Calculations on Zn6SeS2Te3 (P31m) (+1.6% biaxial strain in the (0001) plane, other dimensions held) with PET-OMat-S (machine-learned potential) yield a lowest optical phonon at the zone centre (negative if imaginary) of 47.63 cm⁻¹. Calculations on a two-dimensional structure of RhO2 (+2% biaxial strain in its plane) with DFT (PBE) yield a lowest optical phonon at the zone centre (negative if imaginary) of 425.1 cm⁻¹. With DFT (PBE), we obtain for hcp Sc (P6_3/mmc, hexagonal) a lowest optical phonon at the zone centre (negative if imaginary) of 132.9 cm⁻¹. With DFT (LDA), we obtain for CuAu-I ordered InGaAs2 (-0.5% biaxial strain in the (001) plane) a lowest optical phonon at the zone centre (negative if imaginary) of 55.43 cm⁻¹. Calculations on YLaS3 (P3m1, trigonal) (-0.5% uniaxial strain along [11-20]) with DFT (PBEsol) yield a lowest optical phonon at the zone centre (negative if imaginary) of 83.61 cm⁻¹. With DFT (PBEsol), we obtain for Zn3S2Se (P3m1) (at 3 GPa) a lowest optical phonon at the zone centre (negative if imaginary) of 50.89 cm⁻¹. With GFN1-xTB (tight binding), we obtain for SnSi4C5 (P3m1, trigonal) (-2.4% biaxial strain in the (0001) plane) a lowest optical phonon at the zone centre (negative if imaginary) of 88.78 cm⁻¹. With SevenNet-0 (machine-learned potential), we obtain for ZrTiCN (P4/mmm, tetragonal) (+3% uniaxial strain along [100], other dimensions held) a lowest optical phonon at the zone centre (negative if imaginary) of 126.5 cm⁻¹. With rev-vdW-DF2, we obtain for cubic K3Bi (Fm-3m) (+1% uniaxial strain along [110]) a lowest optical phonon at the zone centre (negative if imaginary) of 54.56 cm⁻¹. With DFT (r2SCAN), we obtain for Al3Co (P4/mmm, tetragonal) (+2.4% biaxial strain in the (001) plane) a lowest optical phonon at the zone centre (negative if imaginary) of 128.3 cm⁻¹. With PET-MAD-S 1.6 (machine-learned potential), we obtain for ZrSi3Ge4 (Pm, monoclinic) a lowest optical phonon at the zone centre (negative if imaginary) of 42.74 cm⁻¹. With MACE-MPA-0 (machine-learned potential), we obtain for wurtzite ZnO (P63mc) (+1.6% uniaxial strain along [1-100], other dimensions held) a lowest optical phonon at the zone centre (negative if imaginary) of 92.96 cm⁻¹. Calculations on H2Mg2SiO5 (Imm2) with MACE-MPA-0 (machine-learned potential) yield a lowest optical phonon at the zone centre (negative if imaginary) of 84.31 cm⁻¹. With DFT (PBEsol), we obtain for cubic perovskite TiBaO3 a lowest optical phonon at the zone centre (negative if imaginary) of -176.7 cm⁻¹. Calculations on Al2ScLaO6 (R32, rhombohedral) with DFT (PBEsol) yield a lowest optical phonon at the zone centre (negative if imaginary) of -203.3 cm⁻¹. With DFT (PBEsol), we obtain for ZnMgO2 (P4/mmm, tetragonal) (+1.5% biaxial strain in the (001) plane) a lowest optical phonon at the zone centre (negative if imaginary) of 172.9 cm⁻¹, a mean electronic relative permittivity of 4.323, a long-wavelength refractive index (mean over directions) of 2.079 and a birefringence (extraordinary less ordinary index) of -0.011. Calculations on Co2Ag (P-3m1, trigonal) (on the lattice of RhCo2) with PET-OMat-S (machine-learned potential) yield a lowest optical phonon at the zone centre (negative if imaginary) of 95.13 cm⁻¹. Calculations on Al2NiCo (P4/mmm, tetragonal) (+2.4% biaxial strain in the (100) plane, other dimensions held) with PET-OMAD-S (machine-learned potential) yield a lowest optical phonon at the zone centre (negative if imaginary) of 161.8 cm⁻¹. Calculations on AlInSbAs (R3m, rhombohedral) with DFT (PBEsol) yield a lowest optical phonon at the zone centre (negative if imaginary) of 44.34 cm⁻¹. Calculations on a two-dimensional structure of InSe with DFT (LDA) yield a lowest optical phonon at the zone centre (negative if imaginary) of 38.14 cm⁻¹. With SevenNet-l3i5 (machine-learned potential), we obtain for TiHfPb2O6 (P4mm, tetragonal) a lowest optical phonon at the zone centre (negative if imaginary) of -64.89 cm⁻¹. Calculations on wurtzite SiGe (+2.4% uniaxial strain along [11-20], other dimensions held) with DFT (LDA) yield a lowest optical phonon at the zone centre (negative if imaginary) of 71.29 cm⁻¹. Calculations on half-Heusler NiTiSi (+0.8% uniaxial strain along [111]) with DFT (PBE) yield a lowest optical phonon at the zone centre (negative if imaginary) of 287.9 cm⁻¹. With Stillinger-Weber (force field), we obtain for HgCdSTe (P3m1, trigonal) (-1% biaxial strain in the (0001) plane) a lowest optical phonon at the zone centre (negative if imaginary) of 55.84 cm⁻¹.